First-principles data

At the GGA-PBEsol level, CdZn4O5 (I-4) (remark: without LO-TO splitting) shows a top optical phonon of 514 cm-1.
At the GGA-PBEsol level, Co2AgCu (R-3m) (remark: without LO-TO splitting) shows a top optical phonon of 267 cm-1.
At the GGA-PBEsol level, Tl2Pb2Se3 (C2/m) (remark: without LO-TO splitting) shows a top optical phonon of 152 cm-1.
At the MACE-MPA-0 (machine-learned potential) level, Y5GaAl4 (P4/mmm) (remark: without LO-TO splitting) shows a top optical phonon of 230 cm-1.